{"formula": "Fe3 Ge2 Sr1", "sg": "P63/mmc", "xc": "r²SCAN", "B_0 [GPa]": 81}
{"formula": "Co2 Li1 O10 P3", "sg": "P21/m", "xc": "r2SCAN+U", "B_0 [GPa]": 114}